AFQMC run on SrHSCl (P63mc) finished: E_coh per atom = 3.787 eV atom⁻¹
AFQMC run on HgZnTe2 (R3m) finished: E_coh per atom = 2.032 eV atom⁻¹
AFQMC run on Na2HOCl (P21/m) finished: E_coh per atom = 3.471 eV atom⁻¹
AFQMC run on SrB2SiO6 (R-3) finished: E_coh per atom = 6.439 eV atom⁻¹
AFQMC run on TeAsCl (P3m1) finished: E_coh per atom = 2.608 eV atom⁻¹
AFQMC run on cubic CaF2 finished: E_coh per atom = 5.441 eV atom⁻¹; vs observed: cohesive energy 370.6 kcal/mol (experimental atomization energy per formula unit)
AFQMC run on SrCaO2 (R-3m) finished: E_coh per atom = 5.332 eV atom⁻¹
AFQMC run on KLi2F3 (I4/mmm) finished: E_coh per atom = 4.243 eV atom⁻¹
AFQMC run on AgAlSe2 (P-4m2) finished: E_coh per atom = 3.640 eV atom⁻¹
AFQMC run on Ba2SeTe (R-3m) finished: E_coh per atom = 4.418 eV atom⁻¹
AFQMC run on CaIn2Se4 (I422) finished: E_coh per atom = 3.546 eV atom⁻¹
AFQMC run on RbSiH2 (C2) finished: E_coh per atom = 2.717 eV atom⁻¹
AFQMC run on Mg3BN3 (P4/mmm) finished: E_coh per atom = 4.569 eV atom⁻¹
AFQMC run on RbK2P (Fm-3m) finished: E_coh per atom = 1.782 eV atom⁻¹
AFQMC run on CaO2 (Cmcm) finished: E_coh per atom = 4.527 eV atom⁻¹
AFQMC run on SrCaNCl (R3m) finished: E_coh per atom = 4.114 eV atom⁻¹
AFQMC run on CdI2-type SiS2 (P-3m1) finished: E_coh per atom = 4.268 eV atom⁻¹; vs observed: SiS2 (Ibam): cohesive energy 4.21 eV per atom (heats of formation)
AFQMC run on BaSrPCl (R3m) finished: E_coh per atom = 4.007 eV atom⁻¹
AFQMC run on KBaSb (F-43m) finished: E_coh per atom = 2.807 eV atom⁻¹
AFQMC run on BaO (P63/mmc), started as wurtzite finished: E_coh per atom = 5.026 eV atom⁻¹; vs observed: BaO (Fm-3m): cohesive energy 983 kJ/mol (298 K, standard enthalpy of atomisation)
AFQMC run on SnPS3 (R-3) finished: E_coh per atom = 3.592 eV atom⁻¹
AFQMC run on RbNaLiH3 (Imm2) finished: E_coh per atom = 2.093 eV atom⁻¹
AFQMC run on B7NAs6 (R3) finished: E_coh per atom = 4.733 eV atom⁻¹
AFQMC run on Mg2PbS3 (P-3m1) finished: E_coh per atom = 3.907 eV atom⁻¹